α-W(110) deposited on zinc-blende AgI(110) by r2SCAN+rVV10 (remark: this method failed a lab check: work of separation) -> work of separation per unit area 1.50 J/m2
Pmn21 Cu2MgSiSe4(010) on Pnma SrTa2O6(101) by r2SCAN+rVV10 -> work of separation per unit area 0.56 J/m2, shortest film–substrate distance 1.94 Å, interface dipole 1.41 eV
P4/mmm FeNi(100) on Fd-3m ZnFe2O4(110) by r2SCAN+rVV10 (remark: this method failed a lab check: work of separation) -> work of separation per unit area 2.44 J/m2
β-gallia-structured Al₂O₃(100) covered by Sb(0001) by r2SCAN+rVV10 (remark: this method failed a lab check: a work of adhesion's change between two substrates) -> interface separation energy 0.26 J/m2, work of adhesion (limited to the metal's work of cohesion) 0.26 J/m2, Young contact angle θY 98 degrees
TaN(10-10) (P-6m2) deposited on tetragonal Ti₅Si₄(001) by r2SCAN+rVV10 -> work of separation per unit area 3.12 J/m2, shortest film–substrate distance 1.73 Å, contact potential Vc 1.37 eV
Fm-3m MgS(100) on P-1 CaGe2O5(10-1) by r2SCAN+rVV10 -> work of separation per unit area 1.09 J/m2, shortest film–substrate distance 1.96 Å, interface dipole 0.79 eV
hexagonal WC(10-11) deposited on hexagonal PtSb(10-10) by r2SCAN+rVV10 -> work of separation per unit area 2.15 J/m2, shortest film–substrate distance 2.26 Å, contact potential Vc -0.41 eV
Fm-3m AgCl(110) on Fm-3m K2SiF6(110) by r2SCAN+rVV10 -> work of separation per unit area 0.40 J/m2, shortest film–substrate distance 2.86 Å, interface dipole 1.15 eV
fcc Cu(111) deposited on palmierite-type Ba₃V₂O₈(0001) by r2SCAN+rVV10 (remark: this method failed a lab check: work of separation) -> work of separation per unit area 0.41 J/m2
hexagonal NbN(10-10) deposited on orthorhombic perovskite GdGaO₃(100) by r2SCAN+rVV10 (remark: this method failed a lab check: work of separation) -> work of separation per unit area 1.79 J/m2
CaF2-type NiSi₂(111) deposited on rhombohedral Sb₂Te₃(0001) by r2SCAN+rVV10 (remark: this method failed a lab check: work of separation) -> work of separation per unit area 0.51 J/m2
CaF₂(111) covered by NiAl(110) by r2SCAN+rVV10 (remark: this method failed a lab check: a work of adhesion's change between two substrates) -> interface separation energy 0.43 J/m2, work of adhesion (limited to the metal's work of cohesion) 0.43 J/m2, Young contact angle θY 142 degrees